According to PBEsol, a (10-11) slab of Ca<sub>2</sub>P (calcium phosphide) in R-3m (thickness t = 7.1 Å) has an electron work function of 2.8 eV.
According to PBEsol, W replacing vanadium (W<sub>V</sub>) in RbVF<sub>3</sub> (rubidium vanadium fluoride) in Pm-3m (1 out of 8) (remark: doubtful) has a substitution energy E<sub>sub</sub> of 6.0 eV.